First-principles data

Formula & Symmetry & Case & Method & Average nearest-neighbor distance ⟨d$_{NN}$⟩ [Å] & Slab thickness d between the centres of the outermost atoms [Å] & Shortest interatomic distance [Å] \\
\hline
Y$_3$Si & Pnma & (010) face, t$_{film}$ = 13.6 Å & r2SCAN meta-GGA & 2.921 & 12.49 & 2.862 \\